First-principles data

amorphous Hf<sub>0.83</sub>Sr<sub>0.09</sub>Si<sub>0.08</sub>O<sub>0.82</sub>N<sub>0.727</sub> | r2SCAN+rVV10 (remark: a learned potential made the glass) | material density: 8.903 g/cm³ | Young's modulus: 142 GPa | avg. CN of cations: 5.74 | bond length (mean): 2.162 angstrom | formation energy per atom: -2.66 eV per atom
amorphous Ge<sub>22</sub>Se<sub>66</sub>S<sub>12</sub> | r2SCAN with HSE06's shift (remark: a learned potential made the glass; this method failed a lab check: Tauc gap, between like materials) | computed E<sub>Tauc</sub>: 1.81 eV